Formula; Symmetry; Case; Theory; Remark; Static dielectric constant ε_0; experiment
B-type scandium sesquioxide; -; uniaxial strain ε = -0.75% along [001]; DFT-PBEsol; -; 24.2; unstrained Sc2O3 (Ia-3): static permittivity 14.5
PbGa2S2Se2; No. 66; -; DFT-PBEsol; -; 26.4; -
YScV2O8; No. 82; -; DFT-r2SCAN; -; 20.8; -
SnZn3Se2Te2; No. 38; -; DFT-r2SCAN; -; 16.7; -
MgZn2CdS2Se2; Pm; -; DFT-PBEsol; -; 9.2; -
ordered Sr0.5Ca0.5In2O4; No. 216; -; DFT-PBEsol; -; 10.0; -
K2CaCdP2; P-4m2; -; DFT-PBEsol; doubtful; 13.2; -
ordered Na0.5Li0.5SnI3; No. 146; -; DFT-PBEsol; -; 25.4; -